## FeAlGe (space group I4mm)
r²SCAN results
remark: doubtful: the average over energy may be far from the value at the Fermi level itself, and can even change the other way
electronic density of states near the Fermi level (within about 0.4 eV): 0.179 states/eV per atom
electron spin polarization in an energy window around EF: 87.55 %

## CGe3Si (space group C2/m, no. 12), P atom occupying a C lattice site (P_{C}), 1 in every 6 substituted
GFN1-xTB (tight binding) results
electronic density of states near the Fermi level (within about 0.4 eV): 0.148 states/eV per atom

## Co3CuNb2 (space group R-3m, no. 166), neutral Nb vacancy defect (v_{Nb}), 24 atoms/cell
r²SCAN results
electronic density of states near the Fermi level (within about 0.4 eV): 0.900 states/eV per atom
electron spin polarization in an energy window around EF: -1.95 %
total magnetic moment per cell: 20.43 Bohr magnetons
highest spin moment of any atom: 1.770 Bohr magnetons

## C3OZr4 (space group Cmmm, no. 65), neutral O vacancy defect (v_{O}), 32 atoms/cell
PBEsol results
electronic density of states near the Fermi level (within about 0.4 eV): 0.259 states/eV per atom

## C5W3Zr3 (space group Cm, no. 8), Hf atom occupying a Zr lattice site (Hf_{Zr}) (site 1 of 2), doped with 16.7% hafnium
rev-vdW-DF2 results
electronic density of states near the Fermi level (within about 0.4 eV): 0.375 states/eV per atom

## Ni2PtSn4 (space group R-3m, no. 166), neutral Sn vacancy defect (v_{Sn}) (10-fold site), 28 atoms/cell
HISS results
electronic density of states near the Fermi level (within about 0.4 eV): 0.286 states/eV per atom

## La2Rh3GaSi4 (space group P-4m2), neutral Si vacancy (site 3 of 3), 30-atom cell
TM results
electronic density of states near the Fermi level (within about 0.4 eV): 0.595 states/eV per atom

## MoSeTe3Zr (space group P3m1, no. 156), Sb atom occupying a Te lattice site (Sb_{Te}) (site 3 of 3), 1 in every 12 substituted
r2SCAN+SOC results
electronic density of states near the Fermi level (within about 0.4 eV): 0.417 states/eV per atom

## As4Rh6Sr (space group P-6m2, no. 187)
r2SCAN+SOC results
electronic density of states near the Fermi level (within about 0.4 eV): 0.460 states/eV per atom

## GaLaNPd (space group P4/nmm, no. 129), neutral Pd vacancy defect (v_{Pd}), 32 atoms/cell
r2SCAN+SOC results
electronic density of states near the Fermi level (within about 0.4 eV): 0.344 states/eV per atom

## CHfTeZr (space group P-3m1, no. 164), neutral C vacancy defect (v_{C}) (next to 6 Zr), 32 atoms/cell
r²SCAN results
electronic density of states near the Fermi level (within about 0.4 eV): 0.351 states/eV per atom

## Y6AsSb5 (space group C2/m)
r²SCAN results
electronic density of states near the Fermi level (within about 0.4 eV): 0.121 states/eV per atom